Calculated properties

We ran LDA on barium lead ruthenium oxide (BaPbRu2O6) (Imm2, No. 44) and found that its density of electronic states g(E) within roughly 0.2 eV on either side of the Fermi level is 0.768 states/eV per atom, its spin polarisation of the electronic states near the Fermi level is 0.83 % and its highest spin magnetic moment among all atomic sites is 0.571 μ_B.
When intermetallic WNi (P4/mmm, No. 123) is calculated with LDA, the minimum optical phonon frequency ω_min at the Γ point (imaginary modes negative) is 168.2 1/cm.